First-principles data

Crystal  Symmetry  Case  Theory  Mean κ_lat at room temperature obtained by solving the phonon Boltzmann equation with r2SCAN force constants [W/(m·K)]  r2SCAN BTE phonon thermal conductivity κph in the direction of poorest heat conduction at room temperature [W/(m·K)]  Ratio of κL in the most conductive direction to that in the least conductive at room temperature (Boltzmann transport, r²SCAN)  Average phonon broadening relative to mode frequency at room temperature from the BTE with the r2SCAN functional [%]  Fraction of the phonon thermal conductivity carried by interband tunneling at room temperature (r2SCAN BTE) [%]  r2SCAN lattice thermal conductivity at room temperature for a grain size of 50 nm [W/(m·K)]
KZnAs  P-6m2  temperature: 300, grain: 50  Boltzmann equation in r2SCAN  4.04  1.49  3.58  2.0  1  2.5